Calculated properties

We ran hybrid DFT (HSE06) on BiOCl (monolayer, free-standing), defect: V_O and found that its charge state with the lowest formation energy at midgap E_F is 2 e, its stable charge state, max. is 2 e and its lower limit of the stable charge-state range is -2 e.
When polar orthorhombic (Pca21) Hf0.5Zr0.5O2 with Al on 3.12% of the cation sites and F on 1.56% of the anion sites (stress-free, one quasi-random Zr16Hf15AlO63F cell) is calculated with r2SCAN+rVV10, the average effective coordination number of O is 3.4, the mean interatomic distance from O to its bonded neighbors is 2.127 Å, the average effective coordination number of F is 1.8 and the mean interatomic distance from F to its bonded neighbors is 2.069 Å.
We ran DFT (LDA) on ZrO2:Ce (P21/c monoclinic, Ce on 12.5% of cation sites) with the dopants filling neighbouring cation layers in turn, the layers normal to the b axis of the polar phase (stress-free, Zr28Ce4O64 cell) and found that its minimum pseudocubic lattice parameter is 5.140 Å, its intermediate axis length of the pseudocubic unit cell is 5.224 Å and its longest edge of the pseudocubic cell is 5.258 Å.
When Cl⁻ formation from gaseous LaCl3(C2H4) by electron-induced ion-pair dissociation, leaving LaCl2(C2H4)⁺ is calculated with B2GP-PLYP-D3(BJ)//ωB97X-D3(BJ) (remark: not checked against measurements), the thermochemical threshold at 0 K is 7.43 eV.
When the reaction Ru(Me-amd)* + O* → Ru(CH3NC(CH3)NCH2)* + OH* on Ru(10-15) (Me-amd: N,N'-dimethylacetamidinate) is calculated with harmonic transition-state theory on RPBE//rev-vdW-DF2, the log10 of the forward rate constant in site⁻¹ s⁻¹ at 200 °C and unit coverages is -1.1, the log10 of the forward rate constant in site⁻¹ s⁻¹ at 300 °C and unit coverages is 1.3, the log10 of the forward rate constant in site⁻¹ s⁻¹ at 400 °C and unit coverages is 3.1 and the common logarithm of the rate constant of the back reaction in s⁻¹ per site, at 300 °C and unit coverages is 0.2.
We ran HISS on a complex of a hydrogen interstitial defect and an arsenic dopant on a silicon site in alpha-quartz SiO2 (net spin 0 μB at charge 0 and 1 μB at charge -1) (remark: it has rearranged away from the named sites; one charge is never the lowest (negative U); one vibration describes it poorly; such values missed their lab check) and found that its S_HR in charge state 0, from the geometry of charge state -1 is 98, its effective phonon energy ħΩ in charge state 0, along the 0/-1 configuration coordinate is 28 meV, its effective phonon energy ħΩ in charge state -1, along the 0/-1 configuration coordinate is 27 meV and its emission FWHM at 0 K for hole capture in charge state -1 is 0.59 eV.
We ran PBEsol on r2SCAN+rVV10 geometries on a free-standing (011) film of 8 cation layers cut from polar orthorhombic (Pca21) Hf0.5Zr0.5O2 (polar axis c, Hf and Zr in alternate planes, at -1.5% biaxial strain, with 1 × (OH⁻ added on the positive face and H⁺ added on the negative face) per 36 Å² cell) (remark: not checked against measurements) and found that its surface energy σ (mean of both faces, relative to the equally strained crystal and free H2O at 0 K) is 1.1 J m⁻², its energy relative to the bulk monoclinic (P21/c) phase without strain and free H2O at 0 K is 373.2 meV per cation and its ΔE_bulk of the parent crystal at the same strain vs. the strain-free m-phase (P21/c) is 69.8 meV per cation.
We ran DFT (r2SCAN) on Si substituting for Ni at the coincidence interface of NiAl(110) with Si-terminated 3C-SiC(111) (substituting for Ni 0.9 Å from the interface plane, one solute atom per 1.16 nm², matched at 10:14 surface cells, rotated by 10.9°, SiC strained by 1.4% and -0.6%) (remark: not checked against measurements; an idealized interface, with no sites tried inside the SiC) and found that its bulk-to-segregation-site energy difference for the solute, substitutional in bulk NiAl as reference (negative = exothermic segregation) is -0.59 eV.
When the aqueous cleavage of the Si-H bond of Si(OH)-H on an edge of a ten-atom cage cut from silicon and capped with H, as on a (100) face (a cluster model of silicon) by F⁻ (3 further explicit waters, etchant at 1 mol/L, associative path) is calculated with LC-ωPBE-D3(BJ)/SMD//B3LYP-D4 (remark: this method missed its lab check; the change with temperature is unreliable), the log10(k_Eyring/s⁻¹) per bond at 80 °C with 1 mol/L etchant is -2.7.
When Mo(CO)6 adsorbed on a full inhibitor layer of butylphosphonic acid (bound by BuPO3H2 → PC4H10O3* + ½ H2; 5.9 per nm²), less one molecule per cell, on clean Mo(110) surface (1.54 nm² cell) is calculated with rev-vdW-DF2//r2SCAN+rVV10 (remark: not checked against measurements; the reference layer relaxed to a lower form), the adsorption energy for molecular (undissociated) adsorption, negative if favourable is -0.35 eV.
We ran PBEsol ΔSCF on r2SCAN+rVV10 geometries on a surface Ir atom (bonded to 9 Ir, and to P of the adsorbate; 1.1 Å below the adsorbate-free surface's top heavy atom) beside reacted PCl3 (split into Cl2P (on Ir and O) and Cl (on Ir)) on Ir(111) slab with a p(2×2) array of O adatoms in threefold fcc positions (¼ monolayer) (coverage 0.98 per nm²) (remark: its lab check passed, but had no case like this; other products may be lower) and found that its Ir 4f7/2 binding energy (referenced to the Fermi level, calibrated to one measured line) is 60.68 eV and its Ir 4f7/2 BE shift from the substrate signal is -0.13 eV.
We ran transition-state theory with Eckart tunneling on ωB97M-V//ωB97X-D3(BJ) on the exchange reaction SiH2I2(g) + Al(C2H5)3(g) → SiHI2CH2CH3(g) + AlH(C2H5)2(g) (remark: not checked against measurements) and found that its log10(k_∞/cm³ molecule⁻¹ s⁻¹) at 100 °C is -24.8, its log10(k_∞/cm³ molecule⁻¹ s⁻¹) at 200 °C is -23.0, its log10(k_∞/cm³ molecule⁻¹ s⁻¹) at 300 °C is -21.9 and its log10(k_∞/cm³ molecule⁻¹ s⁻¹) at 400 °C is -21.0.